{"compound": "Ba2Bi2Zn", "space_group": "Ibam", "method": "r2SCAN+rVV10", "density [g cm⁻³]": 6.76, "formation energy with respect to competing phases [meV per atom]": -35, "cohesive energy [eV/atom]": 3.18}
{"compound": "MgMn6Ge6", "space_group": "Cmmm", "method": "r2SCAN", "density [g cm⁻³]": 6.69, "formation energy with respect to competing phases [meV per atom]": 57, "cohesive energy [eV/atom]": 3.54, "DOS at the Fermi level [per eV per atom]": 0.37}
{"compound": "Mn2O4V", "space_group": "C2/m", "method": "r2SCAN", "density [g cm⁻³]": 4.87, "cohesive energy [eV/atom]": 5.48}
{"compound": "IrTa6W2", "space_group": "R-3", "method": "r2SCAN", "density [g cm⁻³]": 17.94, "formation energy with respect to competing phases [meV per atom]": 93, "cohesive energy [eV/atom]": 8.06, "DOS at the Fermi level [per eV per atom]": 0.54}
{"compound": "CsFeGeO4", "space_group": "Cc", "method": "r2SCAN", "density [g cm⁻³]": 4.24, "formation energy with respect to competing phases [meV per atom]": 6, "cohesive energy [eV/atom]": 4.79}
{"compound": "FSeY", "space_group": "P42/mmc", "method": "r2SCAN", "density [g cm⁻³]": 4.35, "formation energy with respect to competing phases [meV per atom]": 37, "cohesive energy [eV/atom]": 5.69}
{"compound": "Tl2PbSnS4", "space_group": "P21212", "method": "r2SCAN+rVV10", "density [g cm⁻³]": 6.62, "formation energy with respect to competing phases [meV per atom]": 19, "cohesive energy [eV/atom]": 3.48}
{"compound": "HfMnO4", "space_group": "P2/c", "method": "r2SCAN+rVV10", "density [g cm⁻³]": 8.17, "formation energy with respect to competing phases [meV per atom]": 49, "cohesive energy [eV/atom]": 6.51}
{"compound": "AgCuAl2Te4", "space_group": "I-4", "method": "r2SCAN+rVV10", "density [g cm⁻³]": 5.34, "formation energy with respect to competing phases [meV per atom]": 7, "cohesive energy [eV/atom]": 3.49}
{"compound": "BaLaNO", "space_group": "P21/c", "method": "PBE", "density [g cm⁻³]": 5.45, "formation energy with respect to competing phases [meV per atom]": 43, "cohesive energy [eV/atom]": 5.49}
{"compound": "Sr4O2TeSe", "space_group": "P4mm", "method": "r2SCAN+rVV10", "density [g cm⁻³]": 4.77, "formation energy with respect to competing phases [meV per atom]": 45, "cohesive energy [eV/atom]": 4.92}
{"compound": "CI3Na3O2", "space_group": "C2/m", "method": "PBE", "density [g cm⁻³]": 2.98, "formation energy with respect to competing phases [meV per atom]": 10, "cohesive energy [eV/atom]": 3.66}
{"compound": "AgSn2Te4Tm", "space_group": "Cmmm", "method": "HSEsol", "density [g cm⁻³]": 7.26, "formation energy with respect to competing phases [meV per atom]": 42}
{"compound": "rocksalt BaS", "method": "r2SCAN", "density [g cm⁻³]": 4.24, "cohesive energy [eV/atom]": 4.92, "measured": "density = 4.25 g/cm³ (cubic, 298 K), cohesive energy = 214.6 kcal/mol (rock salt)"}
{"compound": "MnSc3Si3", "space_group": "C2/m", "method": "PBE", "density [g cm⁻³]": 3.78, "formation energy with respect to competing phases [meV per atom]": 6, "cohesive energy [eV/atom]": 5.02, "DOS at the Fermi level [per eV per atom]": 0.64}
{"compound": "CuF6Mo", "space_group": "P-1", "method": "r2SCAN+U", "density [g cm⁻³]": 4.41, "formation energy with respect to competing phases [meV per atom]": -25}
{"compound": "AuC2Na", "space_group": "P4/mmm", "method": "r2SCAN", "density [g cm⁻³]": 5.60, "formation energy with respect to competing phases [meV per atom]": 367, "cohesive energy [eV/atom]": 4.74}
{"compound": "BiLuO3", "space_group": "Pnma", "method": "r2SCAN+rVV10", "density [g cm⁻³]": 9.41, "cohesive energy [eV/atom]": 5.63}
{"compound": "CsSn2Te6Tl", "space_group": "P1", "method": "r2SCAN", "density [g cm⁻³]": 5.35, "formation energy with respect to competing phases [meV per atom]": 19, "cohesive energy [eV/atom]": 2.70}
{"compound": "F4KMn", "space_group": "P21/c", "method": "PBEsol", "density [g cm⁻³]": 3.24}
{"compound": "KAuTe", "space_group": "P63/mmc", "method": "r2SCAN", "density [g cm⁻³]": 6.43, "formation energy with respect to competing phases [meV per atom]": -53, "DOS at the Fermi level [per eV per atom]": 0.02}
{"compound": "Ba2BiNbO6", "space_group": "R3", "method": "PBE", "density [g cm⁻³]": 6.90, "cohesive energy [eV/atom]": 5.67}
{"compound": "Li2CoSiO4", "space_group": "I-4", "method": "r2SCAN+U", "density [g cm⁻³]": 3.33}
{"compound": "Co3F15Sc2", "space_group": "C2/m", "method": "PBEsol", "density [g cm⁻³]": 3.05, "DOS at the Fermi level [per eV per atom]": 0.75}
{"compound": "CuLi2N", "space_group": "Cmcm", "method": "r2SCAN+rVV10", "density [g cm⁻³]": 3.64, "formation energy with respect to competing phases [meV per atom]": 20, "cohesive energy [eV/atom]": 3.40}
{"compound": "orthorhombic perovskite LaO3V", "method": "PBE", "density [g cm⁻³]": 6.51, "formation energy with respect to competing phases [meV per atom]": -18, "cohesive energy [eV/atom]": 6.71, "DOS at the Fermi level [per eV per atom]": 0.45}
{"compound": "AgO7V3", "space_group": "C2", "method": "PBE", "density [g cm⁻³]": 4.35, "formation energy with respect to competing phases [meV per atom]": 65, "cohesive energy [eV/atom]": 5.74, "DOS at the Fermi level [per eV per atom]": 0.37}
{"compound": "CrMg2O6Ru", "space_group": "R3", "method": "r2SCAN+U", "density [g cm⁻³]": 4.91, "formation energy with respect to competing phases [meV per atom]": 26}
{"compound": "CoF3La2O3", "space_group": "C2/c", "method": "r2SCAN", "density [g cm⁻³]": 6.35, "formation energy with respect to competing phases [meV per atom]": 167, "cohesive energy [eV/atom]": 5.92}
{"compound": "Ca12Cd3Pt2", "space_group": "I4/mmm", "method": "r2SCAN", "density [g cm⁻³]": 3.72, "formation energy with respect to competing phases [meV per atom]": 31, "cohesive energy [eV/atom]": 2.74, "DOS at the Fermi level [per eV per atom]": 1.03}
{"compound": "LiVO2F2", "space_group": "P21/m", "method": "r2SCAN+U", "density [g cm⁻³]": 3.24, "formation energy with respect to competing phases [meV per atom]": 8}
{"compound": "Li2O5WZn", "space_group": "P4/nmm", "method": "r2SCAN", "density [g cm⁻³]": 5.53, "formation energy with respect to competing phases [meV per atom]": 60, "cohesive energy [eV/atom]": 5.17}